crystal & space group & case & functional & remark & result \\
\hline
elemental silicon (Si) & - & nearest-neighbor Fᵢ–Pt_Si pair, charge 0, spin 1/2, about Cs symmetry, nucleus: Si with 4 Si at 2.33 to 2.36 Å, 3.86 Å from the atom with the most spin, mean of 2 alike & r²SCAN on HSE06 geometries & sensitive to the k-mesh & spin density integrated over the atom's Voronoi cell 0.024 electrons \\
gallium mononitride (GaN) & - & nearest-neighbor Fᵢ–P_N pair, charge +3, atom: Ga with 2 N at 1.83 to 1.85 Å and 1 P at 2.15 Å, 2.2 Å from the defect & DFT (r2SCAN) & - & Ga Bader charge q (ground state) 1.27 e; change in Ga Bader charge relative to the perfect crystal -0.34 e \\
HfAl & Cmcm & off-center Cl on Hf's site & DFT (r2SCAN) & - & point-defect relaxation volume from a 192-site supercell calculation 3.3 Å³; minimum interatomic distance between the defect atom and Al 2.57 Å; Δr(Cl), displacement of the defect atom from the site centre 1.06 Å \\
clean W(110) & - & ordered monolayer of the phosphonic acid C4H11O3P (R-PO(OH)2 → RPO3H* + ½ H2, R = butyl), 4.72 × 10¹⁴ molecules/cm², 1 per cell & rev-vdW-DF2 & this kind of calculation missed its lab check; such changes were mostly too negative & ΔΦ -3.17 eV \\
ferroelectric orthorhombic hafnium(IV) oxide & - & F_O defect, q = 0, S = 1/2, 3-fold coordinated O site with a mean Hf–O distance of 2.10 Å, approximate C1 symmetry & r²SCAN on HSE06 geometries & this charge is never the stable one; the electron may be partly the host's own & integrated spin density summed over all F sites 0.01 electrons; integrated spin density summed over all Hf sites 0.65 electrons; integrated spin density summed over all O sites 0.35 electrons \\
amorphous indium gallium zinc oxide with an atomic ratio of In:Ga:Zn = 2:2:1 & - & Ga atom (bonded to 4 O; 3.85 Å from the defect) at interstitial H (charge -1; as H on metal; nearest metals In at 1.7 Å, Ga at 2.5 Å, Ga at 2.6 Å, Ga at 3.3 Å and Ga at 3.3 Å) & DFT (r2SCAN) & such values missed their lab check; a learned potential made the glass; the structure isn't a minimum in HSE06; usually not the lowest form at this charge & ⁷¹Ga NMR quadrupolar coupling parameter C_Q 17.1 MHz; EFG asymmetry parameter η 0.63 \\
Al₀.₇₅Sc₀.₂₅N (wurtzite), Ga content 16.7% of cation sites & - & (0001) film, +3% epitaxial strain, one Al₂₈Sc₁₂Ga₈N₄₈ SQS supercell, single-domain state & r²SCAN+rVV10 & not checked against measurements & elastic modulus C11 291 GPa; elastic modulus C12 120 GPa; elastic modulus C13 119 GPa; elastic modulus C33 194 GPa; elastic modulus C44 116 GPa \\
initially bare β-Si3N4(10-10), after replacing 2 N by 3 O at 0.8 places per nm² & - & reaction 2 N(surface) + 3 H2O(g) → 3 O(surface) + 2 NH3(g), 1.32 nm² cell & rev-vdW-DF2//r²SCAN+rVV10 & not checked against measurements; a rebuilt layer, which a real surface needn't reach & mean energy of reaction for building up this coverage from zero -6.77 eV \\
thermal ALD of NiSi₂ on Si-terminated NiSi₂(111) using Ni(CH₂CHCH₂)₂ and then Si₃H₈ & - & doses: 10 Pa for 2 s then 100 Pa for 10 s, with 5 s purges & a mean-field microkinetic model on r²SCAN+rVV10//rev-vdW-DF2 (worse than guessing on published processes) & this model missed its lab check; growth from the precursor alone may be false; the model has no sink for the precursor's carbon, so any that stays limits growth; saturation is unsure, as dense layers rebuild the surface; a dose's limit may be the assumed depth at some temperatures & T_low of the atomic layer deposition window, scanned from 50 to 400 °C 200 °C \\
an adatom of Hf on free-standing monolayer 1T-HfSe2 & - & - & dielectric-dependent range-separated hybrid r²SCAN & a charge is only barely stable; such values missed their lab check & (+2/+1) CTL above the VBM 0.99 eV; (+2/+1) CTL below the CBM 1.06 eV; absolute (+2/+1) transition level (vacuum level = 0) -5.50 eV; (+1/0) CTL above the VBM 1.07 eV; (+1/0) CTL below the CBM 0.98 eV; absolute (+1/0) transition level (vacuum level = 0) -5.42 eV \\
Cu(111) + 18.2 N/nm² (adsorbed on the bare surface) & - & removal of one surface atom as Cu(g), 0.66 nm^2 surface supercell & r²SCAN+rVV10 & not checked against measurements; a rebuilt layer, which a real surface needn't reach; an upper bound & energy required for removal at the least strongly held site found, any ligands being taken from the surface 3.98 eV \\
gaseous GaH3(NH3) & - & name: amminetrihydridogallium & B2GP-PLYP-D3(BJ)//ωB97X-D3(BJ) & not checked against measurements; the ion is at best metastable & vertical detachment energy of the anion (weakly bound fragments) 1.07 eV \\
one additional H atom incorporated in an amorphous Cu₅₀Zr₅₀ matrix & - & mean across simulation boxes, uncorrected for zero-point motion & RPBE on rescaled r²SCAN geometries & the same calculation in r2SCAN missed its lab check on diffusion barriers; for H in metallic glasses such barriers are mostly above the measured ones; a learned potential made the glass & permeation activation energy E_P per atom with respect to H₂ gas -0.16 eV; diffusion activation energy E_D 0.54 eV \\
gas-phase reaction Ru(cyclo[CHCHCHCHN])(EtCp) + SiF(OSiH3)3 → Ru(EtCp)F + Si(OSiH3)3(cyclo[NCHCHCHCH]) & - & second reactant: a molecular model of a fluoride; surface modeled: silica & ωB97X-D3(BJ) & - & distance between the newly bonded Ru and F atoms in the first product 1.91 Å; MBO of the newly formed Ru–F bond in product 1 0.64; Hirshfeld atomic charge of ruthenium in product 1 0.38 e \\
5-layer stack of BN in Ab Ca Ab Ca Ac stacking & - & sites labeled bottom to top, uppercase for anions and lowercase for cations & HSE06 on r²SCAN+rVV10 geometries & not checked against measurements & valence band maximum with respect to the top-side vacuum level, at 0.95 of the Γ→K distance -6.626 eV; wavefunction weight on layer 1 from the bottom at the valence band edge E_v 0.00 %; wavefunction weight on layer 2 from the bottom at the valence band edge E_v 0.00 %; wavefunction weight on layer 3 from the bottom at the valence band edge E_v 1 %; wavefunction weight on layer 4 from the bottom at the valence band edge E_v 38 %; wavefunction weight on layer 5 from the bottom at the valence band edge E_v 61 % \\
I atom loss from gaseous MoI₅ to form MoI₄ & - & - & PBE0-D3(BJ)//ωB97X-D3(BJ) & not checked against measurements & bond strength (BDE, 0 K) 0.74 eV \\
rutile TiO2 & P42/mnm & interstitial Ru & DD-RSH-CAM & a lower state may be missing; this method missed its lab check on levels & PL band width W(300 K) for hole capture by the +3 state 0.63 eV \\
F-doped InGaZnO₄ (R3m, 6.25% of O sites substituted, 3.1×10²¹ cm⁻³) & - & crystal with Ga and Zn in separate layers, periodic array of neutral dopants, site beside 1 Ga and 3 Zn, at the undoped r2SCAN lattice, site symmetry 3m, no spin-orbit coupling & DFT (r2SCAN) & not checked against measurements; another form is close in energy, and other methods may prefer it & Fermi level position above the conduction band edge of the undoped host in the rigid-band approximation (RBA) at the same electron count 1.979 eV; g(E_F) of the undoped host in the rigid-band model at equal electron concentration 3.4e+21 per eV per cm³ \\
vacancy of O at the 180° domain wall on (11-20) in R3c LiNbO3 & - & Y-wall geometry, charge state +2, defect at (0.625, 0.875, 0.25) in the paraelectric parent's rhombohedral setting, one defect per 82 Å² of wall area & r²SCAN+rVV10 & not checked against measurements; uncorrected for its images' field, which can attract the wall & defect–wall interaction energy, with attraction counted as positive 0.204 eV; absolute energy difference between the two domains 0.020 eV \\
1L-MoS₂ & - & one impact of a neutral 25 eV H atom, incident along the normal, aimed at a point 0.1 Å from the highest Mo atom, on a line that passes 1.77 Å from S at the top and 1.80 Å from S at the top, slab at 0 K, at the moment of the greatest force on the projectile & r²SCAN+rVV10 on r²SCAN geometries & not checked against measurements; one trajectory, not a mean & E_pot relative to the resting slab plus the isolated projectile 24.49 eV \\
interstitial C at the (131) twin boundary in C54 TiSi2 & - & one solute atom per 0.73 nm², with a the shortest axis and c the longest & RPBE & not checked against measurements & Rice-Wang ΔW_sep per solute, most favorable free-surface site on either side of the fracture (< 0 embrittling) -0.11 eV \\
wurtzite AlN with Si on 12.5% of the cation sites and compensating vacancies on 4.17% of the cation sites & - & stress-free, one quasi-random Al40Si6N48 cell & DFT-LDA & - & static dielectric constant in the c-plane, strain-clamped 8.28; static dielectric constant parallel to c at constant strain, ε_∥^S 9.93 \\
gas-phase reaction TaCl4(NH2) → TaCl3(NH2) + Cl & - & - & a collision-limit estimate on ωB97M(2)//PBE0-D3(BJ) & not checked against measurements & upper-limit estimate of log10(k_∞ / s⁻¹) at T = 200 °C -24.3; upper-limit estimate of log10(k_∞ / s⁻¹) at T = 300 °C -17.0; upper-limit estimate of log10(k_∞ / s⁻¹) at T = 400 °C -11.8 \\
dissociative ionization of gaseous Si₃Cl₈ to Si(SiCl₃)Cl₂⁺ + SiCl₃ + 2e⁻ by electron impact & - & parent molecule: octachlorotrisilane & r²SCAN-D4//ωB97X-D3(BJ) & not checked against measurements & thermochemical threshold E_th(0 K) 10.56 eV \\
(111) surface of iridium with one adatom & - & added Ir atom (originally bonded to 3 Ir) carrying 3 acac, 1.59 nm^2 surface supercell & r²SCAN+rVV10 & a state may be metastable & Ir Bader charge 1.02 e; total ligand charge by Bader partitioning -2.05 e; outward displacement of the Ir atom 0.53 Å; smallest bond length linking the iridium atom to the surface 2.56 Å; number of bonds still linking the Ir atom to the surface 1 \\
indium gallium zinc oxide (InGaZnO₄) & P2/m, No. 10 & Zn_Ga defect, cation-ordered structure, total magnetic moment 2 μB for q = +1 and 1 μB for q = 0, metastable configuration at q = +1 & HISS & such values missed their lab check & vertical emission energy for radiative electron capture at charge state +1 2.20 eV; E_opt (vertical), hole photoionization to the valence band from charge +1 1.85 eV \\
F_O defect in a-In-Ga-Zn-O with a cation ratio of In:Ga:Zn = 3:2:1 & - & at an O position whose bonds measured 1.85 and 1.97 Å to Ga and 2.25 and 2.63 Å to In before the defect was created & DFT (r2SCAN) & a learned potential made the glass; not checked against measurements; one site in one model & O vacancy filling energy relative to ½F₂ (q = 0 empty, q = +1 filled, E_F at the CBM, negative if exothermic) -4.55 eV; O vacancy filling energy relative to ½F₂ (q = +2 empty, q = +1 filled, E_F at the CBM, negative if exothermic) -3.97 eV \\
V_O near the a-Al₂O₃/a-InGa₃Zn₂O₈ interface & - & at a depth of 1.9 Å in amorphous Al₂O₃ from interface 2, 2-fold coordinated by Al & DFT (r2SCAN) & one site in one model; not converged with the cell's size; a lower structure may be missing; the same calculation in HSE06 missed its lab check & effective correlation energy U (negative for negative-U behavior), charge state +1 -1.08 eV \\
amorphous SiO2 of low density & - & one CH4 molecule & rev-vdW-DF2 on r²SCAN+rVV10 geometries & not checked against measurements; the glass is a bond-switching model & insertion energy at the most favorable site (from the gas phase, negative when bound, median across 5 cells) -0.28 eV \\
the reaction N2* → 2 N* on Al-terminated θ-CuAl2(001) & - & - & optB88-vdW//rev-vdW-DF2 & the same calculation in rev-vdW-DF2 missed its lab check; the surface itself rearranges & transition-state energy relative to the adsorbed reactant 0.70 eV \\
NiAl & Pm-3m & (2 -1 1) surface, unreconstructed, vicinal to Al-ended (100), lowest-energy edge termination in PBEsol at midway chemical potentials, whose least coordinated atom is Al with 6 neighbours, stoichiometric & LDA on rescaled PBEsol geometries & not checked against measurements & work function Φ 4.2 eV \\
gas-phase dissociative ionization e⁻ + SiEt(OMe)3 → SiEt(OMe)2⁺ + OCH3 + 2 e⁻ & - & - & PBE0-D3(BJ)//ωB97X-D3(BJ) & not checked against measurements & thermochemical threshold E_th(0 K) 10.85 eV \\